C<sub>3</sub>H<sub>9</sub>N<sub>3</sub>O<sub>2</sub> (P2<sub>1</sub>2<sub>1</sub>2<sub>1</sub>) by r²SCAN+rVV10 shifted to the HSE06 gap => index of refraction for a-polarized light (589 nm) 1.71, refractive index n<sub>b</sub> at 589 nm 1.51, RI at 589 nm (along c) 1.65
Sc6HfIn (P4/mmm) by DFT-r2SCAN => volume-normalized absorption cross section of a small nanosphere in water (400–700 nm) 21 μm²/μm³, volume-normalized absorption cross section of a small nanosphere in water (700–1350 nm) 5.3 μm²/μm³
ZnSc<sub>2</sub>La (P4/mmm) by DFT-r2SCAN => wavelength of the reflectance dip 620 nm, reflectivity at the dip 55 %
Pt<sub>2</sub>Ca<sub>3</sub>Sr<sub>4</sub> (C2/m) by DFT-r2SCAN => average net Bader charge per Sr atom 0.86 e, average net Bader charge per Ca atom 0.56 e, average net Bader charge per Pt atom -2.58 e